Simulation summary

Formula	Symmetry	Case	Method	Remark	Result
lone cobalt adatom on a pseudomorphic Nb monolayer film on Mo(110)	-	-	transition-state theory on RPBE with r2SCAN+rVV10's prefactor	not checked against measurements; functionals disagree on its spin; the added element's arrangement is assumed	rate constant k_hop(25 °C) per path, easiest direction 63000 s⁻¹; rate constant k_hop(100 °C) per path, easiest direction 2e+06 s⁻¹; rate constant k_hop(250 °C) per path, easiest direction 1e+08 s⁻¹; rate constant k_hop(400 °C) per path, easiest direction 9.1e+08 s⁻¹
the gas-phase dissociative electron attachment e⁻ + Pt(PF3) → Pt + PF3⁻	-	-	PBE0-D3(BJ)//ωB97X-D3(BJ)	not checked against measurements; includes a large, rough spin-orbit shift; a ground state's spin is unsure	thermochemical threshold at 0 K 3.10 eV
wurtzite zinc oxide	P63mc, hexagonal	N_i center, M_tot = 2 μ_B at q = +1, M_tot = 1 μ_B at q = 0	DD-r2SCAN	such barriers missed their lab check, and real ones can be far lower	classical hole capture barrier at charge 0 from the configuration coordinate diagram 0.51 eV
amorphous indium gallium oxide with an atomic In:Ga ratio of 1:2	-	O vacancy (charge +1; the missing O was bonded to 4 Ga; nearest metals Ga at 1.9 Å, Ga at 2.3 Å, Ga at 2.3 Å, Ga at 2.4 Å and Ga at 3.2 Å)	HSE06	not checked against measurements; a learned potential made the glass	energy relative to the average of the two neighboring charge states (positive if this form is never stable) 1.24 eV
decomposition of surface-bound SiCl2CH3 to surface-bound SiClCH3 and chlorine adatom on Ir(111)	-	-	rev-vdW-DF2	not checked against measurements	reaction energy with each species adsorbed separately -0.45 eV
zinc-blende-type GaN alloyed with In at a cation fraction of 33.3%	-	unstressed, disorder represented by a single Ga32In16N48 quasirandom cell	r2SCAN	not checked against measurements	cell length a 4.662 Å
β-silicon nitride	-	P_Si center, defect charge +1, Cs point symmetry	HSE06 at r2SCAN's lattice	-	mean separation of the defect's phosphorus atom from 4 neighbouring nitrogen atoms 1.659 Å
densified amorphous SiO2	-	one Ne atom, at one cell's bottleneck, centred 1.93 Å from the nearest atom of the undisturbed glass, closest contact Ne to O 2.20 Å, at the transition state	r2SCAN+rVV10	the glass is a bond-switching model	neon partial charge from Bader analysis -0.04 e; largest atomic displacement u_max (glass atoms only) 0.31 Å; glass strain energy 0.42 eV
Bi-substituted 4H-SiC (P63mc, dopant concentration 7.6×10²⁰ cm⁻³, 1.56% of Si positions)	-	neutral dopants periodically arranged on quasi-cubic sites (4 C neighbors, symmetry 3m), undoped lattice constants from r2SCAN, SOC omitted	TASK on r2SCAN geometries	not checked against measurements; another form is close in energy, and other methods may prefer it	calculated mean energy of the in-gap impurity band above the valence band maximum 2.86 eV; calculated in-gap impurity band minimum (energy above the VBM) 2.39 eV; calculated in-gap impurity band maximum above the valence band edge 3.09 eV; occupied fraction of the impurity-derived gap states 51 %; Bi character of the in-gap impurity band 31 %; contribution from the neighbours of Bi to the impurity band in the band gap 38 %
amorphous HfO2 with 6.7 OH/nm²	-	reaction [C2H3O2]* + Hf(MeCp)2Me(OMe) → Me* + [C2H3O2]Hf(MeCp)2(OMe)* (Hf(MeCp)2Me(OMe) = methoxo(methyl)bis(methylcyclopentadienyl)hafnium) at a full inhibitor layer of acetic acid (bound by AcOH + OH* → C2H3O2* + H2O; 6.7 per nm²), simulation cell cross-section 1.19 nm²	ωB97M-V//r2SCAN+rVV10	not checked against measurements; one patch of a glass that a learned potential made; other bonds change too	apparent barrier (transition state vs. separated reactants) 0.88 eV; activation barrier from the adsorbed state 1.90 eV; ΔE_rxn (separated reactants → adsorbed products) 0.68 eV
Zn_6 cluster on the clean α-Al2O3(0001) surface	-	unreacted with the surface	PBEsol	the same calculation in r2SCAN+rVV10 missed its lab check; the flat form isn't level	energy of the heaped or upright form less the flat-lying form 0.77 eV
B1-phase GaN with Y occupying 25% of cation sites	-	unstressed, disorder represented by a single Ga36Y12N48 quasirandom cell	PBEsol	the same calculation in r2SCAN+rVV10 missed its lab check	energy relative to the wurtzite phase 482.7 meV per formula unit
MoCl3* → MoCl2* + Cl* on the Si-terminated (10-11) surface of hexagonal MoSi2	-	-	harmonic transition-state theory on r2SCAN+rVV10//rev-vdW-DF2	the same calculation in rev-vdW-DF2 missed its lab check on barriers; the surface itself rearranges; no saddle, as the path falls straight to the products	log10 of the forward rate coefficient in s⁻¹ at 200 °C 9.9; log10 of the forward rate coefficient in s⁻¹ at 300 °C 10.4; log10 of the forward rate coefficient in s⁻¹ at 400 °C 10.8
germanium (100) surface, initially bare with p(2×2) buckled dimers, with 12.5 × 10¹⁴ Cl atoms/cm² adsorbed	-	reaction 1/2 Cl2(g) → Cl(surface), 1.28 nm^2 surface supercell	HSE06//r2SCAN+rVV10	r2SCAN+rVV10 missed its lab check on metals; a rebuilt layer, which a real surface needn't reach	average reaction energy from zero to this coverage -1.58 eV; coverage-averaged reaction energy, 9.4 nm⁻² → this coverage -1.29 eV
decomposition of surface-bound CH2CN to surface-bound CHCN and hydrogen adatom on Cu(111)	-	-	rev-vdW-DF2	not checked against measurements	reaction energy with each species adsorbed separately 0.57 eV
decomposition of SiClF3* into SiF3* and Cl* over Si/Ti-terminated TiSi2(131) in the C54 phase (lattice constants ordered a < b < c)	-	-	rev-vdW-DF2	this method missed its lab check	forward barrier E_a,fwd, referenced to the adsorbed reactant 0.13 eV; transition-state energy relative to the gas-phase reactant -0.47 eV
[CdF2(OH)(H2O)]⁻ in aqueous solution	-	distorted tetrahedral, singlet	B3LYP-D4/C-PCM with no outer waters	-	bond length d(Cd-F) 2.140 Å; cadmium–hydroxide bond length 2.125 Å; Cd–O_w bond distance 2.399 Å
amorphous gallium zinc oxide with an atomic Ga:Zn ratio of 1:5	-	Zn atom (bonded to 3 O; 2.57 Å from the defect) at interstitial H (charge -1; as a hydroxyl; nearest metals Zn at 2.4 Å, Zn at 2.4 Å, Zn at 2.6 Å, Zn at 2.6 Å and Zn at 3.3 Å)	r2SCAN	such values missed their lab check; a learned potential made the glass; it may ionize in a larger cell; metals trap two of the electrons, and in HSE06 such forms are almost never as stable as charge +1; includes a lasting rearrangement of the glass	nuclear quadrupole coupling constant C_Q of ⁶⁷Zn 55.2 MHz; asymmetry parameter of the nuclear quadrupole interaction 0.28
wz-Al0.75Sc0.25N with a cation-site Y concentration of 4.17%	-	unstressed, disorder represented by a single Al34Sc12Y2N48 quasirandom cell	HSE06	-	basal-plane static dielectric constant at fixed strain 9.21; clamped static relative permittivity along the c axis 12.37
bare β-Ga2O3(010)	-	surface O atom (bonded to 2 Ga, and to C of the adsorbate; 0.1 Å above the adsorbate-free surface's top heavy atom) beside reacted hexafluoroacetylacetone (enol) (split into C5HF6O2 (on Ga and O) and H (on O)), coverage 0.73 per nm²	r2SCAN ΔSCF on r2SCAN+rVV10 geometries	its lab check passed, but had no case like this; the surface is metastable, as it has a lower form; other products may be lower	O 1s binding energy (referenced to the vacuum level of the adsorbate-free surface, calibrated to one measured line) 537.29 eV; E_B(O 1s) − E_B(substrate O 1s) 0.95 eV; initial-state contribution to the O 1s core-level shift relative to the substrate peak 0.81 eV; final-state contribution to the O 1s core-level shift relative to the substrate peak 0.14 eV
amorphous mixed oxide of indium, gallium and zinc in the atomic proportions 1:1:2	-	O atom (neighbours Ga at 1.82 Å (which has 4 O), Zn at 1.93 Å (4 O), In at 2.29 Å (6 O)), pristine, quenched model 4, 1 eV broadening, energies calibrated against the measured ZnO peak	r2SCAN with half a core hole	such values missed their lab check; a learned potential made the glass	O K-edge absorption onset at a cross section of 0.25 Mb 532.02 eV; O K-edge absorption centroid position in the 528–548 eV window 538.58 eV; oxygen K-edge absorption peak energy (1st of 2 peaks) 534.5 eV; O K-edge NEXAFS peak energy (2nd peak out of 2) 545.3 eV
rutile TiO2	P42/mnm	Be on Ti's site	DD-RSH-CAM	-	trap level E_t − E_v (2+/+) 1.36 eV; trap depth E_c − E_t (2+/+) 2.72 eV; trap level E_t − E_v (+/2-) 1.42 eV; trap depth E_c − E_t (+/2-) 2.65 eV
Y,Sc-codoped t-HfO2 (P42/nmc) with 3.12% Y and 3.12% Sc on the cation sublattice and 1.56% of O sites vacant for charge compensation	-	unstressed, disorder represented by a single Hf30YScO63 quasirandom cell	PBEsol	the same calculation in r2SCAN+rVV10 missed its lab check; the tetragonal cell is distorted, and is tetragonal only on average	mean static dielectric constant at fixed strain 36.2; lowest principal static dielectric constant at constant strain 20.7; second-largest principal static permittivity at constant strain 39.3; highest principal static k value at fixed strain 48.7
gaseous Si(NsBu2)	-	name: (di-sec-butylamido)silicon	binary-encounter-Bethe (BEB) theory on Hartree-Fock orbitals with an ωB97M-V threshold	not checked against measurements	total electron impact ionisation cross-section at 8 eV 0.788 Å²; total electron impact ionisation cross-section at 10 eV 1.44 Å²; total electron impact ionisation cross-section at 12 eV 2.39 Å²; total electron impact ionisation cross-section at 15 eV 4.64 Å²; total electron impact ionisation cross-section at 20 eV 10.3 Å²; total electron impact ionisation cross-section at 30 eV 18.7 Å²